According to MACE-MPA-0 (machine-learned potential), a neutral gold vacancy (site 2 of 3) in NiAu5Cu6 (space group Cmmm) (36-atom cell, from the pure elements) has a defect formation energy of 1.27 eV.
According to DFT-LDA, a neutral iron-on-tantalum antisite in TaFe (space group Pm-3m) (32-atom cell, Ta-rich) (remark: doubtful: it includes the strain energy of another functional's geometry) has a defect formation energy of 1.39 eV.
According to GGA-PBEsol, a neutral H vacancy in Cs2NaScH6 (space group Fm-3m) (40-atom cell, from the pure elements) has a defect formation energy of 1.22 eV.
According to HSE06 hybrid DFT, a neutral K-on-Ag antisite in K2AgVS4 (space group C2/c) (32-atom cell, from the pure elements) has a defect formation energy of -0.99 eV.